DFT results

Formula, System, Method, Remark, Harmonic normal-mode frequency [1/cm]
β-Si3N4(0001) with 6.0 NH2 and 6.0 NH per nm², "band of the symmetric Ru-C stretch of CH bonded to two C and Ru (mixed with the skeletal bend at Ru bonded to five C and N; one mode per cell) at the reacting site after the step N-H* + Ru(EtCp)(dmpd) → N-Ru(EtCp)* + Hdmpd (dmpd = 2,4-dimethylpentadienyl), 1.5 nm² cell", rev-vdW-DF2, "such values missed their lab check in r2SCAN+rVV10; the product may have lower forms; less sure, as it couples to atoms that were held", 407